* body-centered cubic silver phosphate: HSE06 + spin-orbit coupling undoped conductivity over relaxation time (900 K) 0.00017 ×10¹⁸ per Ω m s
* alpha-AgGaO2 (R-3m): r²SCAN + spin-orbit coupling (remark: The undoped crystal's own electrons and holes change the coefficient by 10 μV/K or more up to 10¹⁸ per cm³ at 900 K, and the second set's often at heavier doping and lower temperature too. Those values hang on the gap, and on giving electrons and holes the same relaxation time. r2SCAN usually makes a gap too narrow. HSE06 gives these bands a gap of 2.01 eV) undoped conductivity over relaxation time (a, 600 K) 0.00027 ×10¹⁸ per Ω m s, undoped conductivity over relaxation time (a, 900 K) 0.016 ×10¹⁸ per Ω m s, undoped conductivity over relaxation time (c, 600 K) 0.00044 ×10¹⁸ per Ω m s, undoped conductivity over relaxation time (c, 900 K) 0.026 ×10¹⁸ per Ω m s
* β-AsLiSe2: HSE06 + spin-orbit coupling undoped conductivity over relaxation time (best conducting, 600 K) 0.00023 ×10¹⁸ per Ω m s, undoped conductivity over relaxation time (best conducting, 900 K) 0.023 ×10¹⁸ per Ω m s, undoped conductivity over relaxation time (second, 600 K) 4.6e-05 ×10¹⁸ per Ω m s, undoped conductivity over relaxation time (second, 900 K) 0.0044 ×10¹⁸ per Ω m s, undoped conductivity over relaxation time (third, 600 K) 2e-05 ×10¹⁸ per Ω m s, undoped conductivity over relaxation time (third, 900 K) 0.0015 ×10¹⁸ per Ω m s
* Sb3AsS6 (Pmc21): HSE06 + spin-orbit coupling undoped conductivity over relaxation time (900 K) 0.0014 ×10¹⁸ per Ω m s